DFT results

1. La5Sn3Cl (P63/mcm), neutral Sn vacancy (V_Sn), 36 atoms per supercell, pure elements as reference: HSE06 (remark: doubtful: it includes the strain energy of another functional's geometry) defect formation enthalpy ΔH_f 3.43 eV
2. NiPd5Si3 (Amm2): HSEsol computed band gap E_g 0.00 eV
3. Mn2FePdNi8 (Amm2): r2SCAN average DOS within approximately ±0.4 eV of the Fermi level 0.529 states/eV per atom, spin polarization near the Fermi level -38.95 %, largest on-site spin moment 3.760 μ_B
4. KBiSSe (R3m), (11-20) slab, 6.2-Å-thick slab: HSE12s computed minimum direct band gap 1.737 eV
5. Ga3Al3N5P (Cm): HSE06 computed largest gap near E_F 0.919 eV, computed occupied-unoccupied gap 0.919 eV
6. In2AlAs3 (P63mc), Sn dopant on an In site (Sn_In) (site 1 of 2), 1/16 substitution: vdW-DF3-opt2 (remark: doubtful: it includes the strain energy of another functional's geometry) substitution energy 0.62 eV
7. Sc3N2 (P-3m1), neutral H interstitial, 35-atom cell, Sc-rich: r2SCAN defect formation enthalpy ΔH_f -0.68 eV
8. MgCd2SSe2 (Cmc21), (100) slab, 12.6-Å-thick slab: HSE06 computed minimum direct band gap 2.869 eV
9. BaTi4S8 (R-3m), Se dopant on a S site (Se_S) (site 1 of 2), x_Se = 12.5%: PBEsol average DOS within approximately ±0.4 eV of the Fermi level 0.494 states/eV per atom
10. Ni3Ag6In2 (C2/m): PBEsol cell length a 8.704 Å, lattice parameter b 4.006 Å, c 10.20 Å, theoretical density 10.25 g cm⁻³, average nearest-neighbor distance ⟨d_NN⟩ 2.730 Å, β (conventional cell) 106.5 °
11. ZrV2 (P63/mmc), (10-10) surface, 4.5 Å film: vdW-DF2 average DOS within approximately ±0.2 eV of the Fermi level 1.410 states/eV per atom
12. LaRh4Sn6 (I-42m), Pb dopant on a Sn site (Pb_Sn) (site 1 of 2), 1/18 substitution: r2SCAN substitution energy 0.62 eV
13. MoSi (P4/nmm), neutral B at an interstitial site (B_i), supercell of 32 atoms: SG4 average DOS within approximately ±0.4 eV of the Fermi level 0.371 states/eV per atom
14. Bi4Sb2SeTe8 (P3m1), neutral Te vacancy (V_Te) (site 2 of 8), 45 atoms per supercell, pure elements as reference: r2SCAN (remark: doubtful: it includes the strain energy of another functional's geometry) defect formation enthalpy ΔH_f 1.68 eV
15. Pd7CuAu (Cm): PET-OMAD-S (machine-learned potential) VRH shear modulus G 45.41 GPa, aggregate Young's modulus Y (VRH) 126.1 GPa, Γ-point frequency of the computational cell's topmost phonon branch 209.2 cm^-1, E_mix (ref. Pd7Cu2 and Pd7Au2, both C2/m) 0.759 meV per atom, isotropic Poisson ratio (VRH) 0.389, isotropic aggregate V_P 4.410 km/s
16. Hf3Si2 (P4/mbm): LDA average DOS within approximately ±0.4 eV of the Fermi level 0.639 states/eV per atom
17. CaAuAs (P63mc), (11-20) surface, 11.0 Å film: r2SCAN (remark: doubtful) E_surf 0.71 J/m²
18. Cs2KRhF6 (Fm-3m), (110) surface, 12.7 Å film: HSE06 E_surf 0.35 J/m²
19. VPt3S4Se4, In dopant on a Pt site (In_Pt) (next to 3 S and 3 Se) in a sheet, 1/9 substitution: r2SCAN cell length a 3.565 Å, lattice parameter b 12.16 Å, separation of the outermost nuclei along the surface normal 3.182 Å, ⟨d_NN⟩ (dopant site, 6-fold coordination) 2.654 Å, relative change in area per atom 0.266 %
20. Ta4NbIr5 (P4/mmm), (110) slab, 8.1-Å-thick slab: PBEsol E_surf 3.23 J/m²
21. KNaCdSnS4 (I-4): r2SCAN+rVV10 (remark: doubtful: it relaxed to a cell whose proportions differ from the given one's by over 8%) average volume per atom 26.0 Å³ per atom
22. Ba3HfSn2O9 (P-3m1), Na dopant on a Ba site (Na_Ba) (site 2 of 2), 1/9 substitution: MS1 largest on-site spin moment 0.041 μ_B
23. BaSr3Pd (Cmc21), (110) slab, 14.8-Å-thick slab: PET-MAD-S 1.6 (machine-learned potential) (remark: doubtful: the cells may differ in a second way, such as a distortion that only some of them made, so their differences needn't come from the stated change) E_surf 0.47 J/m²
24. WPd12In3 (P4/mmm), neutral Pd vacancy (site 4 of 5), 32-atom cell: LAK average DOS within approximately ±0.4 eV of the Fermi level 0.453 states/eV per atom